{"formula": "orthorhombic ScRhCuAu", "sg": "Pmmm", "xc": "r²SCAN", "interband ε_2 at 3 eV": 19, "interband ε_2 at 5 eV": 7.2}